{"compound": "gaseous SiMe2(SMe)⁺", "system": "cation of: (methanethiolato)dimethylsilicon", "method": "ωB97M-V//ωB97X-D3(BJ)", "ground-state multiplicity": 1}
{"compound": "one Cu atom on free-standing monolayer 1H-WS2 with two neighbouring S vacancies in the upper face", "method": "r2SCAN+rVV10", "remark": "not checked against measurements", "penetration barrier from above, relative to the landing site [eV]": 4.19, "activation energy for passing through the sheet from below, starting from the landing site [eV]": 3.02}
{"compound": "polar Pca2₁ phase of HfO₂ with 6.25 cat.% Ba and compensating vacancies on 3.12% of O sites", "system": "fully relaxed Hf₃₀Ba₂O₆₂ supercell, one special quasi-random structure", "method": "GGA-PBEsol", "remark": "not checked against measurements", "bulk modulus (Voigt–Reuss–Hill average) [GPa]": 186, "isotropic aggregate shear modulus, (G_V + G_R)/2 [GPa]": 96}
{"compound": "amorphous In-Ga oxide (In:Ga = 3:1)", "system": "H atom (neighbours In at 1.92 Å (which has 4 O), In at 2.02 Å (5 O); nearest O at 2.69 and 2.95 Å) at an O vacancy holding one H (charge +1; as H on metal; the missing O was bonded to 3 In and 1 Ga; nearest metals In at 2.1 Å, In at 2.4 Å, In at 2.5 Å, Ga at 3.2 Å and Ga at 3.4 Å)", "method": "LAK on r2SCAN geometries", "remark": "such values missed their lab check, which had only other elements; a learned potential made the glass; includes a lasting rearrangement of the glass; the sign means little, as η is near 1", "quadrupolar coupling C_Q(²H) [MHz]": -0.032, "η_Q": 0.89}
{"compound": "Si2N2O", "space_group": "Cmc21", "system": "Ti on Si's site, charge -1, spin 1/2, about C1 symmetry, nucleus: Si with 1 O at 1.63 Å and 3 N at 1.67 to 1.74 Å, 3.01 Å from the atom with the most spin", "method": "DD-PBE0 on HSE06 geometries", "site spin magnetisation (Voronoi-cell integration) [electrons]": 0.009}
{"compound": "S substituting for Ni at the Σ11 (113)[1-10] symmetric tilt grain boundary in fluorite NiSi2", "system": "substituting on the most open Ni site, one solute atom per 0.72 nm²", "method": "r2SCAN meta-GGA", "remark": "not checked against measurements", "segregation energy E_seg (zero: solute substituting in bulk NiSi₂, negative: bound) [eV]": -1.54}
{"compound": "the reaction CH3CH2OH* → CH2CH2OH* + H* on Cu(111)", "method": "optB88-vdW//rev-vdW-DF2", "remark": "the same calculation in rev-vdW-DF2 missed its lab check", "forward barrier E_a,fwd, referenced to the adsorbed reactant [eV]": 1.54, "apparent activation energy relative to the gas-phase reactant [eV]": 0.99}
{"compound": "dissociative (e,2e) reaction of gas-phase HfCl₄(OH₂) leading to neutral HfCl₃(OH₂) and the Cl⁺ ion", "method": "r2SCAN-D4//ωB97X-D3(BJ)", "remark": "not checked against measurements", "thermochemical threshold at 0 K [eV]": 18.18}
{"compound": "4H-SiC", "space_group": "P63mc", "system": "P on Si's site next to a vacancy of Si, 4H polytype, charge -2, spin 1/2, on the hexagonal site of Si and the quasi-cubic site of Si, about C1 symmetry, nucleus: C with 3 Si at 1.83 Å, with the most spin", "method": "HSE06 hybrid DFT", "principal ¹³C hyperfine coupling constant of smallest magnitude [MHz]": 58.3, "A(¹³C) principal value (second largest in magnitude) [MHz]": 58.5, "¹³C hyperfine tensor eigenvalue with the largest absolute value [MHz]": 230, "core-polarization contribution to the ¹³C isotropic hyperfine coupling constant [MHz]": -65.6}
{"compound": "reaction NbCp(CO)4* → Nb(cyclo[CCHCHCHCH])(CO)4* + H* on Si-terminated NbSi2(10-12)", "method": "RPBE//rev-vdW-DF2", "remark": "the surface itself rearranges; the barrier may be far too high, as the path may not begin at the reactant's lowest pose; only an estimate, as no saddle converged", "apparent activation energy relative to the gas-phase reactant [eV]": 1.78}
{"compound": "HfZrO₄", "space_group": "Cmmm, orthorhombic", "system": "Ga_Hf", "method": "r2SCAN meta-GGA", "remark": "this charge state isn't settled", "QTAIM charge of the Ga atom with the defect in the +2 charge state [e]": 2.02, "QTAIM charge of the Ga atom with the defect in the -1 charge state [e]": 2.02, "QTAIM charge of the Ga atom with the defect in the -2 charge state [e]": 1.87, "QTAIM charge of the Ga atom with the defect in the -3 charge state [e]": 1.04}
{"compound": "Ir", "space_group": "Fm3̄m, cubic", "system": "freestanding 1.78 nm (111) film, 8-atomic-layer slab, ordered F adsorption on the top side at a coverage of 7.8 × 10¹⁴ atoms/cm², conduction along [101̄] at 300 K", "method": "RPBE on rescaled r2SCAN geometries", "remark": "not checked against measurements", "width-normalised ballistic conductance for a chemical potential shift of -0.2 eV [G₀/nm]": 34.6, "width-normalised ballistic conductance for a chemical potential shift of -0.1 eV [G₀/nm]": 33.5, "width-normalised ballistic conductance for a chemical potential shift of +0.1 eV [G₀/nm]": 32.4, "width-normalised ballistic conductance for a chemical potential shift of +0.2 eV [G₀/nm]": 32.8}
{"compound": "gas-phase dissociation SiMe3(OEt) → SiMe2(OEt) + CH3", "method": "PBE0-D3(BJ)//ωB97X-D3(BJ)", "remark": "not checked against measurements", "bond strength (BDE, 0 K) [eV]": 3.83}
{"compound": "B2 LuIr", "space_group": "Pm-3m", "system": "r2SCAN structure", "method": "r2SCAN + Boltzmann transport with a constant mean free path", "remark": "this method missed its lab check; the mean Hall coefficient's sign depends on the scattering that is assumed; the bands' parts of the mean Hall coefficient nearly cancel, so unequal scattering could change even its sign", "low-field ordinary Hall constant at 295 K (positive if hole-like) [×10⁻¹⁰ m³/C]": -0.549}
{"compound": "a-Ta₂O₅ (4.7 OH/nm²)", "system": "reaction O-[C4H12NSi]* + MoO2Cl2 → O-MoO2Cl* + [C4H12NSi]Cl at a full inhibitor layer of bis(dimethylamino)dimethylsilane (bound by SiMe2(NMe2)2 + H* → SiC4H12N* + C2H7N; 3.1 per nm²), less one molecule per cell,, 1.27 nm² surface unit cell", "method": "optB88-vdW//r2SCAN+rVV10", "remark": "not checked against measurements; one patch of a glass that a learned potential made; the slab has a lower form", "transition-state energy relative to the separated reactants [eV]": 0.89, "activation barrier relative to the adsorbed state [eV]": 1.47, "final-state energy with products adsorbed, relative to reactants at infinite separation [eV]": -0.17, "energy of the separated products relative to the separated reactants [eV]": 0.04}
{"compound": "gaseous Bi(OMe)3", "system": "name: trimethoxobismuth", "method": "CCSD(T)//ωB97X-D3(BJ)", "remark": "not checked against measurements", "vertical IE [eV]": 9.86, "adiabatic ionisation potential (AIP) [eV]": 8.98, "EA_adiab [eV]": 0.66, "negative-ion vertical detachment energy [eV]": 2.28}
{"compound": "gas-phase reaction Al(CH3CH(CH3)O)(CH3)2 + Si(OH)3(Si(OH)3) → Al(Si(OH)3)(CH3)2 + Si(OH)3(OCH(CH3)2)", "system": "second reactant: a molecular model of an oxygen vacancy, which is an Si-Si bond; surface modeled: silica", "method": "ωB97X-D3(BJ)", "r(Al–Si) for the bond formed in the first product [Å]": 2.45, "MBO(Al–Si) for the new bond in the first product": 0.88, "q_Al (Hirshfeld, product 1) [e]": 0.51, "length of the newly formed Si–O bond in the second product [Å]": 1.62, "Si-O Mayer BO (bond formed, product 2)": 1.20, "partial atomic charge of silicon in the second product (Hirshfeld method) [e]": 0.56}
{"compound": "H-covered AlN(0001)-2×2 with N adatoms", "system": "neutral Ga atom on Al's site, 1.00 nm² surface cell", "method": "r2SCAN+rVV10", "remark": "its k-points omit Γ, so the gap may be too wide", "highest occupied level of the slab (with Ga in the third atomic layer, relative to vacuum) [eV]": -6.34, "lowest unoccupied level of the slab (with Ga in the third atomic layer, relative to vacuum) [eV]": -2.12, "highest occupied level of the slab (with Ga in the fifth atomic layer, relative to vacuum) [eV]": -6.34, "lowest unoccupied level of the slab (with Ga in the fifth atomic layer, relative to vacuum) [eV]": -2.00}
{"compound": "the reaction Al(CH3CH(CH3)O)(CH3)* → Al(CH3CH(CH3)O)* + CH3* on Al-terminated γ-TiAl(110)", "method": "r2SCAN+rVV10//rev-vdW-DF2", "remark": "this method puts whole depositions too far uphill; the slab's lower magnetic state isn't used", "reaction energy with each species adsorbed separately [eV]": 0.98}
{"compound": "zincite (ZnO)", "system": "Br_O, each chemical potential set to the energy per atom of the pure element", "method": "HSE06 hybrid DFT", "remark": "not checked against measurements", "midgap formation energy [eV]": 1.74, "preferred defect charge q with the electron chemical potential at mid-gap [e]": 1, "ΔE_f(q = +1) with the Fermi energy at the VBM [eV]": 0.46}
{"compound": "gas-phase dissociative electron attachment e⁻ + HfBr(NMe2)3 → HfBr(NMe2)2 + NMe2⁻", "method": "ωB97M-V//ωB97X-D3(BJ)", "remark": "not checked against measurements", "thermochemical threshold at 0 K [eV]": 3.79}
{"compound": "single gas-phase pair of neutral F and Te atoms", "system": "lowest electronic state found, head-on collision, vs. center-of-mass energy", "method": "scalar-relativistic Hartree-Fock", "remark": "not checked against measurements", "minimum interatomic separation R_min in a collision at 1000 eV [Å]": 0.4882, "minimum interatomic separation R_min in a collision at 3000 eV [Å]": 0.3198}
{"compound": "the gas-phase reaction AlHI2 → AlI + HI", "method": "RPBE//PBE0-D3(BJ)", "remark": "the same calculation in ωB97M-V missed its lab check", "molar reaction enthalpy at 298 K [kJ mol⁻¹]": 174.2}
{"compound": "amorphous In-Zn oxide (In:Zn = 1:5)", "system": "metal atom (of those within 4 Å) whose 1s level changes most at interstitial H (charge +1)", "method": "LAK on r2SCAN geometries", "remark": "such values missed their lab check; a learned potential made the glass; most sites include a lasting rearrangement of the glass", "arithmetic mean of the unsigned ⁶⁷Zn quadrupole couplings C_Q (eQV_zz/h) at 7 such zinc sites [MHz]": 21.1, "smallest absolute ⁶⁷Zn quadrupole coupling constant C_Q among 7 sites occupied by Zn [MHz]": 11.5, "greatest magnitude of C_Q = e²qQ/h for ⁶⁷Zn among 7 sites where the species is Zn [MHz]": 51.2, "1σ scatter of absolute ⁶⁷Zn C_Q values over 7 sites occupied by Zn [MHz]": 13.5}